When a Cl atom (bonded to Hf; one of 4 alike) of intact adsorbed HfCl4 on F-terminated amorphous Al₂O₃ (7.2 F nm⁻²) (at a coverage of 0.90/nm²) is calculated with r2SCAN ΔSCF on r2SCAN+rVV10 geometries (remark: its lab check passed, but had no case like this; one small patch, and a learned potential made the glass; the surface is metastable, as it has a lower form; at best metastable, as a reacted form is lower), the core-level Cl 2p3/2 binding energy (from the vacuum level of the adsorbate-free surface, calibrated to one measured line) is 204.59 eV. We ran HSE06 ΔSCF on r2SCAN+rVV10 geometries on a Cl atom (in CH3Cl2HfO; bonded to Hf; Cl-Hf 2.34 Å) of the adsorbed product of the step O-HfCl3* + MeOH → O-HfCl2(OMe)* + HCl (earlier: HfCl4 binds at O-H and loses Cl as HCl) on α-cristobalite SiO2(101) with 4.9 single silanols per nm² (coverage 0.61 per nm²) (remark: its lab check passed, but had no case like this; the product may have lower forms) and found that its core-level Cl 2p3/2 binding energy (from the vacuum level of the adsorbate-free surface, calibrated to one measured line) is 204.46 eV. When a Cl atom (bonded to 3 Ru of the surface) of the adsorbed product of the step HfCl4 → HfCl3* + Cl* on uncovered (0001) face of ruthenium (at a coverage of 0.99/nm²) is calculated with RPBE ΔSCF on r2SCAN+rVV10 geometries (remark: its lab check passed, but had no case like this; the product may have lower forms), the core-level Cl 2p3/2 binding energy (from the Fermi level, calibrated to one measured line) is 198.92 eV.